Simulation summary

crystal, space group, case, functional, remark, result
wurtzite GaN, P6_3mc, "Os_{Ga} defect, charge +2, spin 1/2, about Cs symmetry, nucleus: N with 1 Os at 1.96 Å and 3 Ga at 2.01 to 2.03 Å, 1.96 Å from the atom with the most spin", HSE06, -, p-projected spin magnetization within the atom's PAW sphere 0.031 electrons
ZrHfO4, Pc, "Ta_{Hf}–Y_{Zr} complex, chemically ordered alloy, most stable configuration at every charge state", HSE06, not checked against measurements, "P_min (q = 0), lowest principal value of the elastic dipole tensor P_ij (P > 0 for expansion) 2.1 eV; intermediate eigenvalue of the elastic dipole tensor in charge state 0 (positive for lattice expansion) 3.4 eV; maximum eigenvalue of the elastic dipole tensor P_ij for q = 0 (positive = expansive) 7.2 eV"
alpha-quartz SiO2, P3221, "S on O's site next to interstitial H, in its lowest form at each charge", r²SCAN, not checked against measurements, "relaxation volume in charge state +1 with the Fermi level at the valence band maximum 18.2 Å^3; relaxation volume in charge state +1 with the Fermi level at the conduction band minimum 33.1 Å^3; strain derivative of the defect formation energy, dE_f/dε, for biaxial tension in the (001) plane, q = +1, E_F at the VBM -71 meV/%; strain derivative of the defect formation energy for uniaxial stress along [100] (tensile strain positive), charge state +1, E_F at the VBM, minimum over defect orientations -59 meV/%; max. dE_f/dε over orientations (uniaxial stress ∥ [100], tensile ε > 0, q = +1, E_F = E_VBM) -11 meV/%"
W2C, P-31m, "Mn on W's site, rich limits set by the pure elements or spontaneous vacancies, ignoring other compounds", RPBE on r2SCAN geometries, not checked against measurements, "Mn impurity formation energy in the W-rich limit, referenced to bulk Mn -0.05 eV; Mn impurity formation energy in the C-rich limit, referenced to bulk Mn -0.10 eV"
monoclinic ZrO2, P2_1/c, "C_{O} defect, O site, CN = 4 (Zr), d_avg = 2.21 Å, M = 1 μB (q = -1), 0 μB (q = -2)", DD-r2SCAN, "one charge is never the lowest (negative U); the host also self-traps holes; such barriers missed their lab check, and real ones can be far lower", Marcus activation energy for hole capture by the defect in charge state -2 1.38 eV
WF6 adsorbed on AlN(10-10) with one OH on each top Al and one H on each top N, -, "adsorbed as the whole molecule, 1.08 per square nanometre", HSE06-D3//r2SCAN+rVV10, "not checked against measurements; partly dissociated, with a bond stretched by over 18%; the surface is metastable, as it has a lower form; at best metastable, as a reacted form is lower in r2SCAN+rVV10; a bond of the surface opens", ΔE_ads (negative means binding) -1.32 eV
a 2-atom Re cluster on Ir(111), -, "lowest form found, unreacted with the surface", r2SCAN+rVV10, this method missed its lab check, "average adatom–adatom binding energy per atom of the cluster, isolated-adatom reference (positive = attractive) 0.34 eV; E_(N−1) + E_1 − E_N (adsorbed clusters and isolated adatom) 0.69 eV; ΔE per atom relative to bulk metal 2.07 eV; energy released per atom on forming the adsorbed cluster from free gas-phase atoms (positive if exothermic) 5.89 eV"
NH2 on PF3-precovered Mo(110) (3.6 PF3/nm²), -, surface cell area 1.12 nm², rev-vdW-DF2, this method missed its lab check on clean surfaces, formation energy with NH3(g) and H2(g) as reference states -1.39 eV; ΔE_ads relative to the clean surface (positive = weaker adsorption) -0.15 eV
wurtzite CdSe, -, W_{Cd} defect, r2SCAN+rVV10 with HSE06 band edges, "unreliable, as a larger cell changes the relaxation energy greatly", reorganization energy for hole capture by the q = +1 defect 0.27 eV
amorphous Ga-Zn oxide (Ga:Zn = 1:1), -, "Ga atom (neighbours O at 1.85, 1.89 and 1.93 Å; H at 2.03 Å; nearest metal Zn at 2.95 Å; 1.92 Å from the defect) with the most spin in its sphere at an O vacancy holding one H (charge 0; as H on metal; the missing O was bonded to 3 Ga; nearest metals Ga at 1.9 Å, Ga at 2.0 Å, Ga at 2.4 Å, Zn at 2.9 Å and Zn at 3.4 Å)", r²SCAN, a learned potential made the glass; it may ionize in a larger cell; this form is never the stable one in HSE06, s-orbital spin population in the atom's PAW sphere 0.157 electrons; p-projected spin density integrated over the atomic PAW sphere 0.091 electrons; l = 2 spin population in the atom's PAW augmentation sphere -0.002 electrons
3C-SiC, -, "B_{Si}–C_{Si} complex, 3C polytype, charge +1, Cs symmetry, local vibrational mode: the 3rd highest of 6, mostly of atoms other than the defect's C and B, in a phonon gap", HSE06 at r2SCAN's lattice, "its lab check passed, but had no case like this; the structure may be metastable in r2SCAN", harmonic frequency 691 cm⁻¹
fluorinated monoclinic HfO2(-111) at a coverage of 18.3 F nm⁻², -, "one impact of a neutral 75 eV Ar atom, incident along the normal, aimed at a point 0.1 Å from the middle of the widest gap between the top atoms, on a line that passes 1.73 Å from F 1.0 Å above the top and 1.85 Å from F 0.3 Å above the top, slab at 0 K, depths below the host's highest atom, negative above it", r2SCAN molecular dynamics, "one trajectory, not a mean", r(projectile–nearest atom) at t = 0.7 fs 3.41 Å; r(projectile–nearest atom) at t = 4.1 fs 2.87 Å; r(projectile–nearest atom) at t = 7.5 fs 2.39 Å; r(projectile–nearest atom) at t = 11 fs 2.02 Å; r(projectile–nearest atom) at t = 14.5 fs 1.82 Å; r(projectile–nearest atom) at t = 19.5 fs 1.31 Å
lone W adatom on biaxially stretched graphene (1.5% tensile strain), -, -, PBEsol, the same calculation in r2SCAN+rVV10 missed its lab check on metal adatoms; functionals disagree on its spin, adsorption energy referenced to the isolated gas-phase atom (negative if bound) -1.276 eV
Al3Ru2, I4/mmm, "C interstitial migration, along [001], the fastest diffusion direction, p(CH4) = p(H2) = 1 bar, assuming a dilute solution and no compound formation", RPBE + harmonic transition-state theory on rescaled r2SCAN geometries and vibrations, not checked against measurements, log10 permeability in atoms/(m·s) at 100 °C -31.2; log10 permeability in atoms/(m·s) at 400 °C -4.8; log10 permeability in atoms/(m·s) at 800 °C 7.7
Si2H6* → 2 SiH3* step on the Co/Si-terminated CoSi(100) surface at a precoverage of 3.4 CO per nm², -, surface cell area 1.17 nm², harmonic transition-state theory on optB88-vdW//rev-vdW-DF2, the same calculation in rev-vdW-DF2 missed its lab check on clean surfaces' barriers; it may split as it lands, log10 of the forward rate constant in s⁻¹ at 200 °C 6.2; log10 of the forward rate constant in s⁻¹ at 300 °C 7.3; log10 of the forward rate constant in s⁻¹ at 400 °C 8.0
HfO2 over a SiO2 interfacial layer on Si(110), -, "Si dangling bond (backed by three Si, a centre of the Pb family) near the interface, bottom interface Si(110)/SiO2, no. 4, 0.6 Å on the Si side", r²SCAN, one site in one model; one charge is only metastable; the same calculation in HSE06 failed its lab check, Fermi energy relative to the Si VBM at which charge states +1 and 0 are equally stable -0.20 eV
"In-substituted SrHfO3 perovskite (2 In replacing Hf, 1 O vacancy, 8-f.u. cell)", -, "lowest-energy ordering sampled, stress-free Pm structure, pseudocubic axes labeled so that a ≤ b ≤ c", r2SCAN+rVV10, this method missed its lab check, frequency of the soft mode polarized along a 129 cm⁻¹; soft phonon frequency for polarization along b 222 cm⁻¹; soft-mode frequency along the c axis 222 cm⁻¹; soft-mode share of the a-axis lattice permittivity 0.12; Δε_soft/ε_ion along b 0.13; relative weight of the soft mode in the phonon part of the permittivity (E ∥ c) 0.10
"Si0.5Ge0.5(100)-(2×1), with one Cl on each dimer atom", -, "O atom (in Cl2MoO2; bonded to Mo, and to Si of the surface) of reacted MoO2Cl2 (turned into Cl3MoO2 (with Cl from the slab, on Si)), coverage 0.82 per nm²", PBEsol ΔSCF on r2SCAN+rVV10 geometries, "not checked against measurements; one random arrangement of the alloy; other products may be lower; less sure, as electrons probably drifted into a level that the hole pulls down", O 1s core-level shift (CLS) from the line of O bound to Mo in gas-phase MoO2Cl2 -1.74 eV
perovskite-type SrTiO3/SrZrO3 superlattice with (110) interfaces, -, "2/2 period, free-standing, monoclinic Pc, a_pc ≤ b_pc", PBEsol, not checked against measurements; omits the quantum motion that keeps real SrTiO3 non-polar, mean polar off-centring of titanium along the a axis 0.007 Å; average polar shift of Ti in the b direction 0.007 Å; mean polar displacement Δ_Ti along c 0.158 Å
diamond cubic Si, -, "Au_{Si}–In_{Si} complex, charge 0, spin 1, about C3v symmetry, nucleus: Si with 3 Si at 2.34 to 2.36 Å and 1 Au at 2.40 Å, 2.4 Å from the atom with the most spin, mean of 3 alike", HSE06, the ground state is unsure, atomic spin population (Voronoi partitioning) 0.248 electrons; s-orbital spin population in the atom's PAW sphere 0.010 electrons; p-projected spin magnetization within the atom's PAW sphere 0.093 electrons; d contribution to the site's PAW-sphere spin magnetisation 0.004 electrons
V_O near the SiO2/GaN interface on the polar faces of GaN, -, "1.1 Å into the amorphous SiO2 from interface 2, the N face, (000-1), of GaN against SiO2, total charge 0, reaction: Si-Si + a free H atom → Si• + H-Si, or a bridge of H", r²SCAN, "one path at one site in one model; only H's modes are counted, with one too many at the saddle; not checked against measurements", "ZPE(TS) − ZPE(initial state), H isotope 0.131 eV; ZPE correction to the forward barrier (D) 0.093 eV; ZPE correction to the reverse activation energy (H) -0.099 eV; zero-point contribution to the barrier of the back reaction with deuterium -0.070 eV; ZPE(final state) − ZPE(initial state), H isotope 0.231 eV; zero-point vibrational energy (ZPVE) correction to the energy of reaction, deuterium case 0.163 eV"
β-PbF2(111), -, "ligand transfer F* + HCl → Cl* + HF, which hands Cl to a top Pb atom (originally bonded to 7 F), 1.35 nm² cell", r2SCAN+rVV10, this method missed its lab check on barriers; a higher saddle may lie on the way; may include a rearrangement of the surface; no saddle was found; other bonds change too, activation energy from the initial state 0.72 eV
amorphous InGaZnO_x (In/Ga/Zn molar ratio 1/4/1), -, "O atom (bonded to 3 Ga; 2.77 Å from the defect) at an O vacancy holding one H (charge -1; as H on metal; the missing O was bonded to 2 Ga and 1 Zn; nearest metals Zn at 1.6 Å, Ga at 1.7 Å, Ga at 1.9 Å, Ga at 3.2 Å and Ga at 3.2 Å)", r²SCAN, "such values missed their lab check; a learned potential made the glass; metals trap two of the electrons, and in HSE06 such forms are almost never as stable as charge +1", ¹⁷O quadrupole coupling constant (C_Q) 6.07 MHz; asymmetry η_Q of the quadrupole coupling tensor 0.06
clean wurtzite ZnO(10-10) surface, -, "ligand transfer O* + WOF4 → O-WOF3* + F*, which hands F to a top Zn atom (originally bonded to 3 O), 1.34 nm² surface cell", transition-state theory on rev-vdW-DF2//r2SCAN+rVV10, not checked against measurements; a higher saddle may lie on the way, "log10 of the unimolecular rate constant in s⁻¹ at 150 °C, adsorbed state to transition state 5.3; log10 of the unimolecular rate constant in s⁻¹ at 250 °C, adsorbed state to transition state 6.8; log10 of the unimolecular rate constant in s⁻¹ at 350 °C, adsorbed state to transition state 7.7"
ZnGaInO4, P2/m, "W_{Ga} defect, ordered Ga/Zn rows, net charge +1, S = 1 spin state, roughly Cs-symmetric", r2SCAN on HSE06 geometries, -, total spin-up minus spin-down population of the Ga atoms 0.04 electrons; total spin-up minus spin-down population of the In atoms 0.03 electrons; total spin-up minus spin-down population of the O atoms 0.49 electrons; total spin-up minus spin-down population of the W atoms 1.41 electrons; total spin-up minus spin-down population of the Zn atoms 0.03 electrons
zinc-blende GaSb, F-43m, "S_{Sb} defect, charge +1, Td symmetry, atom: the defect's S, with 4 Ga as neighbours", r²SCAN, -, on-site IFC along the stiffest principal axis (rest of the lattice fixed) 4.78 eV/Å²; on-site force constant along the intermediate principal axis (all other atoms fixed) 4.73 eV/Å²; self-force constant along the softest principal axis with the rest of the lattice frozen 4.69 eV/Å²
third transition state in the aqueous oxidation of the Si-Si bond of SiHF2-SiH3 (a cluster model of silicon) by ClO⁻, -, "3 further explicit waters, etchant at 1 mol/L, multistep oxidation; at this point: Si-O forms, Si-Si breaks and O-Cl breaks", B3LYP-D4/C-PCM, -, Si–Si distance to the leaving group 2.446 Å; magnitude of the imaginary vibrational frequency 345 cm⁻¹
clean AlAs(110) slab, -, "band of the skeletal bend at C bonded to As and three C (mixed with the rock of CH3 bonded to C; the lower in wavenumber of 2 such; 2 modes per cell) at the reacting site after the step AsH2C(CH3)3(g) → AsHC(CH3)3* + H* (at two bonded surface atoms (bare Al and bare As)), cell area 1.4 nm²", r2SCAN+rVV10, the product may have lower forms, minimum harmonic wavenumber among the band's modes 385 cm⁻¹; highest harmonic normal-mode frequency within the band 390 cm⁻¹
AlTi2C, P6_3/mmc, Ga_{Ti} defect, RPBE on r2SCAN geometries, not checked against measurements, solution energy of Ga relative to bulk Ga and bulk Ti 2.93 eV
"hydroxylated α-Al2O3(0001), with 15.3 bridging OH per nm²", -, "N atom (in C4H13AlN; bonded to 3 C and Al) of the adsorbed product of the step O-H* + AlH3(NEtMe2) → O-AlH2(NEtMe2)* + H2, coverage 0.73 per nm²", r2SCAN on r2SCAN+rVV10 geometries, the product may have lower forms, "ground-state q_Bader(N) -1.21 e; final-state Bader charge of N, including the core-hole charge -1.18 e; increase in the adsorbate's Bader electron population with the core hole (an overestimate of the charge transfer) 0.10"
A-La2O3, -, "Hf_{La}–Y_{La} complex, charge +1, on the O site with 4 La at 2.37 to 2.45 Å, atom: O with 1 Hf at 2.16 Å, 1 Y at 2.54 Å and 3 La at 2.62 to 3.00 Å, 2.2 Å from the defect", r2SCAN ΔSCF, such values missed their lab check, O 1s core-level shift relative to the same site in the perfect crystal 0.54 eV; O 1s XPS chemical shift vs. the mean of all oxygen sites in the defect-free crystal 0.27 eV; initial-state contribution to the O 1s core-level shift relative to the same site in the perfect crystal 0.35 eV; final-state term of the O 1s CLS (referenced to the equivalent site in the defect-free bulk) 0.19 eV
reaction Ru(PhEt)(chd)* → Ru(cyclo[CH2CHCHCHCHCH])(PhEt)* + H* on Ru(0001) precovered with 7.5 CO per nm², -, "1.59 nm² cell, PhEt: ethylbenzene, chd: 1,3-cyclohexadiene", RPBE//rev-vdW-DF2, any barrier to entering the layer is left out; the top lies below the separated reactants or products, "E_a,app (from the gas-phase reactant) 1.19 eV"